Computed values

Formula; Symmetry; Case; Method; Remark; Result; experimental value
Ni2H; P-3m1; neutral C interstitial, 27-atom cell; AM05; -; "near-Fermi-level density of states (DOS, window half-width ≈ 0.4 eV) 1.054 states/eV per atom; total spin moment per cell 0.004 Bohr magnetons; highest spin magnetic moment among all atomic sites 0.001 Bohr magnetons"; -
MoTi4C5; R-3m; -; r²SCAN+SOC; -; formation energy from the elements -0.86 eV atom⁻¹; -
PtTiTe4; P-3m1; Bi substituting for Pt (BiPt), 1 out of 4; r²SCAN+D3(BJ); -; "unit cell dimension a 3.942 Å; lattice constant c 12.47 Å; ⟨d_NN⟩ (dopant site, 6-fold coordination) 2.971 Å; change in average atomic volume 5.609 %"; -
Li6S2Se (101) surface; I4/mmm; film 11.9 angstroms in thickness; r²SCAN; -; electron affinity χ 1.36 eV; -
Cd2ZnPbSSe3; Pm; -; GGA-PBEsol; -; low-frequency dielectric constant 12.7; -
Pd4BiP; Cm; -; r²SCAN; -; formation energy from the elements -0.33 eV atom⁻¹; -
InAlPSb; R3m; Mg substituting for In (next to 4 Sb), 1 in 8; LDA; doubtful: it includes the strain energy of another functional's geometry; substitution energy -0.50 eV; -
BiGaSr (010) surface; Pnma; film 9.7 angstroms in thickness; HISS+SOC; doubtful: it includes the strain energy of another functional's geometry; E_surf 0.65 J/m^2; -
FeBaO3; Pm-3m; -; HSE06; -; highest spin magnetic moment among all atomic sites 3.711 Bohr magnetons; -
AgCuS6; C2/m; sheet, 2 layers; LDA; -; work function 5.20 eV; -
Al6Co5; C2/m; Cd substituting for Al (CdAl) (12-fold site), 1 out of 18; GGA-PBEsol; -; substitution energy 1.90 eV; -
BaSrZnP2; Cmc21; (100) surface, 6.4 Å film; sX-LDA; -; calculated min. direct gap 1.237 eV; -
tantalum arsenide; Pnma; -; vdW-DF2; -; calculated energy band gap 0.00 eV; -
Chevrel-phase Mo3Se4; -; -; HSE06; -; "calculated max. energy gap near E_F 1.334 eV; calculated energy gap between occupied and unoccupied states 0.062 eV"; band gap = 0 eV (Chevrel phase, a metal, no gap)
Ca2Zn4In3Ga; P-4m2; neutral Ca-on-In antisite (5-fold site), 30-atom cell; r²SCAN+D3(BJ)-ATM; -; near-Fermi-level density of states (DOS, window half-width ≈ 0.4 eV) 0.329 states/eV per atom; -
Ga3InPAs3 (010) surface; P1; film 6.0 angstroms in thickness; HSE06; -; "mean distance to the closest neighbouring atom 2.426 Å; height difference between the highest and lowest nuclei in the film 4.740 Å; minimum distance between any two atoms 2.338 Å"; -
Fe5Ge; P-3m1; -; SevenNet-0 (machine-learned potential); without LO-TO splitting; highest optical phonon frequency at Γ 234 cm^-1; -
Ag5F4Br (100) surface; I4/m; film 3.9 angstroms in thickness; r²SCAN; -; electron affinity χ 4.50 eV; -
HgCd2Mg2S5 (010) surface; Cm; film 6.1 angstroms in thickness; HISS; -; calculated min. direct gap 3.495 eV; -
Al2CuAgSe4; Amm2; -; PBEsol+D3(BJ); -; volume per atom 22.5 Å³ per atom; -
Rb2FrBr3 (10-10) surface; P-3m1; film 4.3 angstroms in thickness; r²SCAN+SOC; doubtful: it includes the strain energy of another functional's geometry; E_surf 0.23 J/m^2; -
Ga4AgIr3La2; P-4m2; neutral vacant Ga site (VGa) (site 3 of 3), 30-site supercell; r²SCAN; -; near-Fermi-level density of states (DOS, window half-width ≈ 0.4 eV) 0.603 states/eV per atom; -
Al5CuPtSr; Imm2; neutral antisite Al on the Pt sublattice (AlPt), 32-atom supercell, referenced to the pure elements; PET-OMat-S (machine-learned potential); -; formation energy E_f 2.89 eV; -
AgV4Te8; F-43m; -; MACE-MPA-0 (machine-learned potential); without LO-TO splitting; highest optical phonon frequency at Γ 229 cm^-1; -
Mn2FeAl3; P4/mmm; (110) surface, 6.0 Å film; HSE06; doubtful; work function 4.61 eV; -
Zr6C5 (110) surface; C2/m; film 14.2 angstroms in thickness; GGA-PBEsol; -; near-Fermi-level density of states (DOS, window half-width ≈ 0.2 eV) 0.389 states/eV per atom; -
Ga2Rh4La3; C2/m; -; r²SCAN; -; "unit cell dimension a 10.44 Å; unit-cell parameter b 4.236 Å; lattice constant c 8.663 Å"; -
GaIrV6; Pm-3; neutral vacant Ga site (Va_Ga), 32-site supercell; r²SCAN; -; "mean radial displacement of the defect's first coordination shell (positive outward) -0.014 Å; largest atomic shift in the host crystal 0.022 Å"; -
Ga4Rh5Fe; P4/mmm; -; HSEsol; -; calculated energy band gap 0.00 eV; -
ZnBeTe2 (010) surface; Pmc21; film 14.3 angstroms in thickness; GGA-PBEsol; -; E_surf 0.36 J/m^2; -
AlAgSiTe2Se2; C2; -; MACE-MPA-0 (machine-learned potential); -; "speed of sound (shear waves, polycrystal) 1.827 km/s; elastic Debye temperature θ_D 198.1 K"; -
Rb5CoTeO2; P4/mmm; Cs substituting for Rb (10-fold site), 1 in 20; GGA-PBEsol; -; "total spin moment per cell 8 Bohr magnetons; highest spin magnetic moment among all atomic sites 1.646 Bohr magnetons"; -